Computed values

Task: estimate the transition-state theory on r²SCAN+rVV10 with PBEsol's prefactor result for one adsorbed H atom on an W(211) substrate (remark: this method missed its lab check on barriers; the slab's magnetism may be an artefact).
Answer: rate constant k$_{hop}$(25 °C) per path, easiest direction 16 s⁻¹, rate constant k$_{hop}$(100 °C) per path, easiest direction 4000 s⁻¹, rate constant k$_{hop}$(250 °C) per path, easiest direction 2.3e+06 s⁻¹ and rate constant k$_{hop}$(400 °C) per path, easiest direction 8e+07 s⁻¹